Computed values

| formula | space group | case | functional | result |
|---|---|---|---|---|
| tetragonal Ba2CoLiN | P4/mmm | at the lattice parameters of Ba2CoAgN | DFT-PBEsol | second-order elastic constant C33 237.6 GPa; second-order elastic constant C44 18.72 GPa; maximum site-projected spin moment 0.000 Bohr magnetons; polycrystalline Poisson's ratio ν (Hill average) 0.283; longitudinal acoustic velocity (polycrystalline average) 4.210 km/s; polycrystalline shear wave velocity 2.317 km/s |
| tetragonal Cs2I3BrF2 | I4mm | - | N12 | second-order elastic constant C33 36.54 GPa; second-order elastic constant C44 0.35 GPa; polycrystalline Poisson's ratio ν (Hill average) 0.380 |